When an O vacancy near the interface of amorphous Al2O3 on amorphous SiO2 (6.1 Å into the amorphous SiO2 from interface 1, total charge 0, reaction: among the atoms of Si-Si + H2O, a step that breaks O-H and forms Si-H) is calculated with DFT-r2SCAN (remark: one path at one site in one model; may include a change elsewhere in the stack; not checked against measurements), the energy change from the isolated neutral site and gaseous H₂O to the final state is -3.99 eV.